DFT results

We ran HSE06 on a lithium interstitial defect paired with manganese replacing gallium in hexagonal GaN (in its lowest form at each charge) (remark: the pair may not be bound; not checked against measurements) and found that its algebraically smallest eigenvalue of P_ij, the elastic dipole tensor, in the +2 charge state with E_F at the valence-band edge (positive if the crystal expands) is 1.1 eV, its middle of the three eigenvalues of the elastic dipole P, charge state q = +2, Fermi level pinned at the VBM, P > 0 for expansion is 7.2 eV and its largest eigenvalue of the defect force-dipole tensor at charge +2, with the Fermi level at the valence band edge (positive when the defect expands the lattice) is 12.0 eV.
When the reaction Zr* + 4 F* + 3 Ga(NMe2)3(g) → Zr vacancy + ZrF(NMe2)3(g) + 3 GaF(NMe2)2(g) at a top Zr atom (originally bonded to 6 F) on β-ZrF4(-111) (1.80 nm² cell) is calculated with r²SCAN+rVV10 (remark: this method missed its lab check on which materials etch), the total reaction energy per atom removed is 4.09 eV.
We ran r²SCAN with semicore states on an O atom (bonded to 3 Ga at 1.83 to 1.89 Å) (the 2nd highest in coupling of 3 such) in a-Ga2O3 (defect-free, quenched sample 6) (remark: such values missed their lab check; a learned potential made the glass) and found that its electric quadrupole coupling constant C_Q of the O-17 nucleus is 6.28 MHz.
When an O atom (bonded to 2 In and 1 Ga; 3.20 Å from the defect) at interstitial H (charge +1; as a hydroxyl; nearest metals In at 2.6 Å, In at 2.6 Å, In at 3.0 Å, In at 3.4 Å and In at 3.4 Å) in a-In-Ga-O (cation ratio In:Ga = 1:1) is calculated with r2SCAN (remark: such values missed their lab check; a learned potential made the glass), the electric quadrupole coupling constant C_Q of the O-17 nucleus is 5.46 MHz and the EFG asymmetry parameter η is 0.09.
When a Si dangling bond (backed by three Si, a centre of the Pb family) near the interface of SiO2 on Si(001) (0.9 Å into the Si from interface 1, total charge 0, reaction: Si-H + H2O → Si-OH + H2) is calculated with RPBE (remark: one path at one site in one model; the reactants have a lower arrangement; not checked against measurements), the energy of the reaction's starting structure, taking the isolated uncharged passivated site plus H2O in vacuum as zero is 0.85 eV.
When ZnO, layered hexagonal, buckling suppressed by constraint, cation-site dopants Na (4.17%) and Al (4.17%) (stress-free, one quasi-random Zn44Na2Al2O48 cell) is calculated with r²SCAN+rVV10, the effective CN of Zn is 4.4, the mean bond distance of Zn to its bonded neighbours is 2.023 Å, the effective CN of Na is 4.8, the mean bond distance of Na to its bonded neighbours is 2.200 Å, the effective CN of Al is 4.8 and the mean bond distance of Al to its bonded neighbours is 1.871 Å.
When one impact of a neutral 25 eV Ar atom on α-quartz SiO2(0001) with 9.7 geminal silanols per nm² after 9.7 OH per nm² were exchanged for Cl (incident along the normal, on a line that passes 1.93 Å from Cl 0.7 Å above the top and 0.54 Å from O 1.4 Å below the top, slab at 0 K) is calculated with r²SCAN molecular dynamics (remark: one trajectory, not a mean), the max. Ar depth relative to the highest host atom (positive below, negative above) is 1.55 Å, the minimum projectile–Cl separation during the impact is 2.16 Å, the minimum projectile–O separation during the impact is 1.68 Å and the minimum projectile–Si separation during the impact is 1.90 Å.
We ran r2SCAN on an extra Si atom in amorphous Ru50Ti50 (relaxed from the largest voids, mean over sites) (remark: this method missed its lab check; a learned potential made the glass; the glass settled further at some sites; some hops end in hardly any well; single hops understate the barrier to diffusion) and found that its minimum single-hop barrier is 0.95 eV.
We ran RPBE on r²SCAN+rVV10 geometries on (001)-oriented monoclinic P21/c Hf0.5Zr0.5O2 between two N-ended TiN(111) electrodes, short-circuited (8 cation planes thick, ordered alloy, clamped to the polar phase's lattice, twofold axis a along the polar phase's long axis, rock-salt TiN strained to fit the film, abrupt single-domain model) (remark: the same calculation in HSE06 missed its lab check; an electrode reconstructed) and found that its average electron Schottky barrier of the top and bottom interfaces is 1.71 eV and its mean Schottky barrier for holes at the two interfaces is 2.20 eV.
We ran HSE06 on an oxygen divacancy in α-Al2O3 (R-3c) (net spin 1 μB at charge +1 and 0 μB at charge 0) and found that its (+/0) thermodynamic transition level above the valence band edge is 4.32 eV and its (+/0) thermodynamic transition level below the conduction band edge is 3.80 eV.
We ran DD-r²SCAN on Ti on Hf's site next to a vacancy of O in monoclinic HfO2 (P21/c) (on the O site with 4 Hf neighbours at a mean 2.20 Å, net spin 1 μB at charge -1 and 2 μB at charge -2) (remark: such values missed their lab check) and found that its vertical emission energy for radiative electron capture at charge state -1 is 0.18 eV and its vertical photoionization energy for electron emission from charge state -2 is 1.87 eV.
We ran optB88-vdW//rev-vdW-DF2 on HfI2* dissociation to HfI* + I* on the HfN(100) surface exposing both Hf and N (remark: this method puts whole depositions too far uphill) and found that its Δ_rE for separately adsorbed species is 0.66 eV.
When the band of the antisymmetric Co-C stretch of CH bonded to two C and Co (one mode per cell) at the reacting site after the step CoCp(CO)2 → Co(C5H5)(CO)* + CO* on clean (0001) surface of ruthenium (1.0 nm² cell) is calculated with r²SCAN+rVV10 (remark: the product may have lower forms), the average length of the stretching bonds is 2.069 Å, the Cartesian interatomic force constant along the bond is 5.1 eV/Å² and the weight of the assigned motion in the band is 67 %.
We ran DD-r²SCAN on a hafnium vacancy defect in ordered Hf0.5Zr0.5O2 (Pc) (net spin 0 μB at charge 0 and 1 μB at charge -1) (remark: the same atoms are lower as another defect; a lower electronic state was found; such values missed their lab check) and found that its vertical emission energy for radiative electron capture at charge state 0 is 0.37 eV.
When Nb on Ge's site in rutile GeO2 (P42/mnm) (in its lowest form at each charge) is calculated with DD-r²SCAN (remark: not checked against measurements), the algebraically smallest eigenvalue of P_ij, the elastic dipole tensor, in the +1 charge state with E_F at the valence-band edge (positive if the crystal expands) is 11.2 eV, the middle of the three eigenvalues of the elastic dipole P, charge state q = +1, Fermi level pinned at the VBM, P > 0 for expansion is 12.4 eV and the largest eigenvalue of the defect force-dipole tensor at charge +1, with the Fermi level at the valence band edge (positive when the defect expands the lattice) is 16.5 eV.
When the Sn–O bond-breaking reaction of HF with the Sn(OH)3-OSn(OH)2CH3 cluster (Sn-oxo photoresist model) in water (3 further explicit waters, etchant at 1 mol/L, a path on which the metal first binds the new group) is calculated with ωB97M-V/SMD//B3LYP-D4 (remark: this method missed its lab check; includes the metal's uptake of water; the metal may hold too few waters; forms with a further bridge, which can be much lower, were left out), the electronic energy of the reactant complex relative to the isolated reactants is -132.6 kJ/mol, the E_el(TS1) − E_el(separated reactants) for Sn–F bond formation with H transfer is -82.4 kJ/mol, the ΔE_elec (separated reactants → INT, bond intact, new metal-bound group other than H2O) is -160.1 kJ/mol, the electronic energy change from the isolated reactants to transition state 2 (Sn-O bond dissociation) is -117.2 kJ/mol and the electronic energy ΔE of the product complex referenced to the free reactants is -137.3 kJ/mol.
We ran transition-state theory on RPBE//r²SCAN+rVV10 on the ligand transfer F* + AlCl3 → Cl* + AlFCl2, which hands Cl to the added Zr atom (originally bonded to 6 F) on β-ZrF4(100) slab with one ZrF4 unit added (1.54 nm² cell) (remark: r2SCAN+rVV10 missed its lab check on barriers; a lower path may exist) and found that its log10 r (r in s⁻¹ per free site) from the gas phase at 1 Torr, 350 °C is -8.1 and its log10 of the surface reaction rate constant in s⁻¹ at 150 °C, from the adsorbed state is 0.2.
When cobalt replacing lanthanum in A-La2O3 (net spin 5 μB at charge +1 and 4 μB at charge 0) is calculated with HISS + one-dimensional multiphonon theory with HSE06 coupling (remark: the host also self-traps holes; such values missed their lab check badly, and real capture can be far faster), the hole capture cross-section σ_p at 300 K via direct multiphonon emission, defect charge q = 0 before capture is 4.4e-15 cm².
We ran ωB97M-V//ωB97X-D3(BJ) on SnH2Cl2 + H2 → SnH3Cl + HCl (gas-phase protonolysis) (remark: this method missed its lab check on activation energies) and found that its activation enthalpy at 298 K relative to the separated reactants on the singlet surface is 175.6 kJ/mol.
When an ordered monolayer of the alkyne C6H10 (R-C≡CH → RCC* + ½ H2, R = butyl) on (110) face of bare tantalum (3.72 molecules per nm², 2 per cell) is calculated with r²SCAN+rVV10 on rev-vdW-DF2 geometries (remark: this kind of calculation missed its lab check; such changes were mostly too negative), the work function difference (coated minus uncoated) is -1.02 eV.
When the reactant complex of the gas-phase protolysis Cu(dmap)2 + H2O2 → Cu(dmap)(OOH) + Hdmap (doublet; Hdmap: 1-dimethylamino-2-propanol, dmap: 1-dimethylamino-2-propoxide) is calculated with PW6B95-D3(BJ)//ωB97X-D3(BJ) (remark: not checked against measurements), the H(298 K) − ΣH(free reactants, 298 K) is -59.7 kJ/mol.
When a surface N atom (bonded to 2 Si, and to 2 B of the adsorbate; 0.1 Å below the adsorbate-free surface's top heavy atom) beside reacted B2H6 (split into B2H5 (on N and Si) and H (on Si)) on clean β-Si3N4(0001) slab (coverage 0.67 per nm²) is calculated with r²SCAN ΔSCF on r²SCAN+rVV10 geometries (remark: its lab check passed, but had no case like this; the surface is metastable, as it has a lower form; other products may be lower), the N 1s binding energy (referenced to the vacuum level of the adsorbate-free surface, calibrated to one measured line) is 404.82 eV, the E_B(N 1s) − E_B(substrate N 1s) is 2.19 eV, the initial-state contribution to the substrate-referenced nitrogen 1s binding-energy shift is 1.96 eV and the final-state relaxation term in BE(N 1s) − BE(substrate N 1s) is 0.23 eV.
When tin replacing sulfur in stibnite Sb2S3 (on the 4c site with 3 Sb neighbours at a mean 2.75 Å) is calculated with HSE06 (remark: a charge may not be stable; an unsure finite-size correction), the (6+/4+) thermodynamic transition level above the valence band edge is 0.17 eV and the (6+/4+) thermodynamic transition level below the conduction band edge is 1.67 eV.
When an O atom (bonded to 1 O at 1.47 Å and 2 Hf at 2.16 to 2.20 Å; bonded to the added O; 0.1 Å into the amorphous HfO2 from the interface) at interstitial O (charge 0; 0.4 Å into the amorphous In3GaZn2O8 from the interface) in a stack of amorphous In3GaZn2O8 with an amorphous HfO2 overlayer is calculated with HSE06 ΔSCF (remark: atoms' shifts narrowly missed their lab check; one small model of the interface), the O 1s BE shift (reference: mean peak position inside the amorphous HfO2, defect absent) is 2.41 eV.